Calculated properties

Within r2SCAN, CrF3 (R-3c) is found to have an average volume per atom of 11.7 Å³/atom. Co₃GaGe₂ (P6/mmm) was studied in r2SCAN, where its average volume per atom equals 13.7 Å³/atom.